compound & space group & case & theory & remark & result \\
\hline
regular Hf-O bond near the HfO$_2$(100) (orthorhombic)/SiO$_2$ (amorphous) interface & - & 0.6 Å into the orthorhombic HfO2 from interface 1, total charge 0, reaction: Hf-O + H2O → Hf-OH + H-O & HISS + transition-state theory with a kT/h prefactor & one path at one site in one model; a route with other bond changes is lower; not checked against measurements & log10(k$_{forward}$ [s⁻¹]), ZPE included, at 125 °C 1.1; log10(k$_{forward}$ [s⁻¹]), ZPE included, at 400 °C 6.2; log10 of the ZPE-corrected reverse rate constant in s⁻¹ at 125 °C 1.7; log10 of the ZPE-corrected reverse rate constant in s⁻¹ at 400 °C 6.5 \\
bare NiSi(010), in the setting Pnma, whose b is the shortest axis & - & N atom (in C2H6N; bonded to 2 C, and to Si and Ni of the surface) of reacted Ta(NMe2)5 (split into C8H24N4Ta (on Ni and Si) and C2H6N (on Ni and Si)), coverage 0.44 per nm² & RPBE ΔSCF on r²SCAN+rVV10 geometries & its lab check passed, but had no case like this; the thin slab distorts; the surface is metastable, as it has a lower form; other products may be lower & N 1s core-level binding energy (CLBE, Fermi-level reference, aligned to one measured peak) 398.92 eV \\
wurtzite GaN & P6$_3$mc & manganese-fluorine pair (Mn$_\text{Ga}$–F$_\text{N}$), charge +2, spin 2, about Cs symmetry, nucleus: Ga with 4 N at 1.94 to 1.98 Å, 3.14 Å from the atom with the most spin, mean of 2 alike & HSE & the isotropic part lacks core polarization & ⁶⁹Ga A-tensor eigenvalue of least magnitude 14.7 MHz; intermediate-magnitude principal value of the ⁶⁹Ga hyperfine tensor 15.1 MHz; largest-magnitude principal value of the ⁶⁹Ga hyperfine tensor 18.5 MHz \\
cubic InP & F$\bar{4}$3m & carbon in an interstitial position (C$_\text{i}$), neutral charge state, spin moment 2 μ$_B$, defect density 1×10²⁰ cm⁻³ & HSE06 (partly with r²SCAN force constants) + T-matrix and Boltzmann transport & the same calculation in r2SCAN missed its lab check; leaves out scattering by the defect's spin or reorientation; rough, as an atom is too loosely held to be harmonic & k$_L$ (T = 200 K) 36.1 W/m·K; k$_L$ (T = 400 K) 20.4 W/m·K; k$_L$ (T = 600 K) 14.3 W/m·K \\